Calculated properties

[SCAN] tetragonal NiRuW2 (P4/mmm): D(E) averaged from about 0.2 eV below to about 0.2 eV above EF = 0.494 states/eV per atom, average band velocity magnitude at EF = 5.325 10⁵ m/s
[HSE06] Zr3NbAl2C2 (P3m1): D(E) averaged from about 0.2 eV below to about 0.2 eV above EF = 0.231 states/eV per atom
[rVV10] cubic In (Pm-3n): D(E) averaged from about 0.2 eV below to about 0.2 eV above EF = 0.523 states/eV per atom
[HSE06] γ′-Co3Ta: D(E) averaged from about 0.2 eV below to about 0.2 eV above EF = 0.339 states/eV per atom, average band velocity magnitude at EF = 5.149 10⁵ m/s
[revTPSS] VTi2Si2C5 (P3m1), on the lattice of NbTi2Si2C5: D(E) averaged from about 0.2 eV below to about 0.2 eV above EF = 0.469 states/eV per atom, spin polarization near EF = 32.18 %, maximum site-projected spin moment = 0.475 μB
[r2SCAN+rVV10] tetragonal Ca2Cl2CoO2 (I4/mmm): D(E) averaged from about 0.2 eV below to about 0.2 eV above EF = 0.098 states/eV per atom, spin polarization near EF = -36.28 %, maximum site-projected spin moment = 2.349 μB
[PBEsol] orthorhombic CoMn5 (Amm2): D(E) averaged from about 0.2 eV below to about 0.2 eV above EF = 1.264 states/eV per atom
[r2SCAN+SOC] tetragonal InMnRh2 (P4/mmm), (001) biaxial strain, ε = -2%: D(E) averaged from about 0.2 eV below to about 0.2 eV above EF = 0.453 states/eV per atom, maximum site-projected spin moment = 3.935 μB, highest atom-resolved orbital moment mL in absolute value = 0.015 μB